DFT results

According to HSE06 hybrid DFT, C on N's site next to a vacancy of N in β-Si3N4 in P63/m (on the N site with 3 Si neighbours at a mean 1.73 Å and the N site with 3 Si neighbours at a mean 1.74 Å, net spin 1 μB at charge +1 and 0 μB at charge 0, in a metastable form at charge +1) (remark: one charge is never the lowest (negative U); such energies were too low in their lab check) has a vertical emission energy if radiative (electron capture at charge +1) of 3.77 eV, a vertical photoionization energy (electron release from charge 0) of 5.71 eV, a vertical emission energy if radiative (hole capture at charge 0) of 0.06 eV and a vertical photoionization energy (hole release from charge +1) of 1.99 eV.
According to LAK on r2SCAN geometries, an O atom (bonded to 3 Ga; to 1 In and 3 Ga without the defect; 2.68 Å from the defect) at interstitial H (charge -1; as a hydroxyl; nearest metals In at 2.6 Å, In at 2.7 Å, In at 2.7 Å, In at 2.7 Å and In at 2.7 Å) in amorphous In-Ga-Zn-O (In:Ga:Zn = 4:1:1) (remark: such values missed their lab check; a learned potential made the glass; the structure isn't a minimum in HSE06; it may ionize in a larger cell; metals trap two of the electrons, and in HSE06 such forms are almost never as stable as charge +1) has a quadrupole coupling C_Q of ¹⁷O of 4.07 MHz.
According to HSE06 hybrid DFT, substitutional Al on the Ga site next to a F interstitial in wurtzite gallium mononitride (charge 0, spin 1/2, about Cs symmetry, nucleus: N with 3 Ga at 1.88 to 1.94 Å and 1 F at 2.10 Å, with the most spin) (remark: this charge is never the stable one) has an isotropic ¹⁴N hyperfine coupling a of 32.7 MHz, an axial ¹⁴N hyperfine coupling b (A∥ = a + 2b) of 39.3 MHz, a quadrupole coupling eQVzz/h of ¹⁴N of 3.88 MHz, a field-gradient asymmetry η of 0.01, a net spin on the atom (in its Voronoi cell) of 0.797 electrons and a net s spin on the atom (in its PAW sphere) of 0.022 electrons.
According to ωB97M-V//r2SCAN+rVV10, the etch step (*Ge)2(*GeH)Ge(SH) + HCl(g) → (*Ge)2GeCl(SH) + *GeH2 (HCl breaking the Ge-Ge dimer bond) on Ge(100)-(2×1) with one SH and one H on each dimer, all SH on the same side of the dimer row (starting bond lengths at the Ge site: S 2.26, Ge 2.45, Ge 2.46, Ge 2.50 Å, 1.28 nm² cell) (remark: r2SCAN+rVV10 missed its lab check on barriers; a lower path may exist) has an activation barrier (from the adsorbed state) of 1.58 eV, a transition-state energy (relative to the separated reactants) of 1.34 eV and a reverse barrier of 1.90 eV.
At the r2SCAN meta-GGA level, substitutional F on the O site next to substitutional La on the Hf site in ordered Hf$_{0.5}$Zr$_{0.5}$O$_2$ in No. 7 (atomically ordered alloy, global-minimum geometry for each charge state q) (remark: not checked against measurements) shows a relaxation volume (charge -1, Fermi level at the valence band top) of 16.6 Å³ and a relaxation volume (charge -1, Fermi level at the conduction band bottom) of 14.5 Å³.
According to HSE06 on r2SCAN geometries, a Ga atom (bonded to 4 O; to 5 O without the defect; 3.91 Å from the defect) at an O vacancy (charge +2; the missing O was bonded to 3 In and 1 Ga; nearest metals Ga at 2.2 Å, In at 2.3 Å, In at 2.8 Å and Ga at 3.9 Å) in amorphous In-Ga-Zn-O (In:Ga:Zn = 10:1:1) (remark: such values missed their lab check; a learned potential made the glass; includes a lasting rearrangement of the glass) has a quadrupole coupling C_Q of ⁷¹Ga of -21.7 MHz.
According to r2SCAN-D4//ωB97X-D3(BJ), the gas-phase dissociation GaCp3 → GaCp2 + Cp (remark: not checked against measurements) has a bond dissociation energy at 0 K of 2.40 eV.
At the r2SCAN meta-GGA level, an O atom (bonded to 2 Ga and 1 Zn at 1.79 to 1.94 Å) in amorphous ternary oxide containing gallium and zinc in a mole ratio of 1 to 1 (non-defective cell, melt-quench realization 4) (remark: such values missed their lab check; a learned potential made the glass) shows a quadrupole coupling C_Q of ¹⁷O of 5.46 MHz and a field-gradient asymmetry η of 0.56.
According to rev-vdW-DF2, the reaction CH3CH2I* → CH3CHI* + H* on Ru(0001) precovered with 3.1 Me-amd per nm² (1.59 nm² cell, Me-amd: N,N'-dimethylacetamidinate) (remark: this method missed its lab check on clean surfaces' barriers; the barrier may be too high, as the path starts above the reactants' lowest state; further bonds break past the saddle) has an activation barrier from the adsorbed reactant of 1.76 eV, a reverse activation barrier from the separately adsorbed products of 0.35 eV and an energy of the transition state relative to the gas-phase reactant of 1.16 eV.
According to r2SCAN+rVV10, zinc blende BeO doped with 4.17% Zn on the cation sites (cell and ions relaxed to zero stress, single Be$_{46}$Zn$_2$O$_{48}$ SQS cell) has an effective coordination number of Be of 4.0, a mean bond length of Be of 1.647 Å, an effective coordination number of Zn of 4.0, a mean bond length of Zn of 1.881 Å, an effective coordination number of O of 3.9 and a mean bond length of O of 1.650 Å.
At the RPBE level, a near-interface Ge dangling bond with two Si and one Ge back-bonds at SiO$_2$ on strain-relaxed Si$_{0.75}$Ge$_{0.25}$(001) (1.4 Å into the Si0.75Ge0.25 from interface 1, total charge 0, reaction: Ge• + H2O → Ge-OH + H) (remark: one path at one site in one model; the released atom ends up bonded, not free; more than one step, with one saddle converged; not checked against measurements) shows a forward barrier of 1.41 eV.
At the r2SCAN with half a core hole level, an O atom (neighbours Zn at 1.87 Å (which has 4 O), Ga at 1.92 Å (6 O), In at 2.03 Å (6 O)) in amorphous In-Ga-Zn-O (In:Ga:Zn = 3:1:1) (undefected host, quenched structure no. 8, broadening width 1 eV, energies corrected to reproduce the experimental peak in ZnO) (remark: such values missed their lab check; a learned potential made the glass) shows an onset of the O K-edge absorption (where the cross-section reaches 0.25 Mb) of 531.81 eV, a centroid of the O K-edge absorption (over 528 to 548 eV) of 539.04 eV, a peak energy of the O K-edge absorption (1st of 4 peaks) of 534.1 eV, a peak energy of the O K-edge absorption (2nd of 4 peaks) of 539.1 eV, a peak energy of the O K-edge absorption (3rd of 4 peaks) of 541.0 eV and a peak energy of the O K-edge absorption (4th of 4 peaks) of 545.4 eV.